Computed values

Formula & Space group & Functional & Density ρ [g/cm^3] & Energy above the convex hull of competing phases [meV/atom] & Cohesive energy (E$_{coh}$) [eV atom⁻¹] & Fermi-level density of states [per eV per atom] \\
\hline
V$_{3}$GeN & Cmcm, orthorhombic & r2SCAN & 6.78 & 18 & 5.34 & 0.73 \\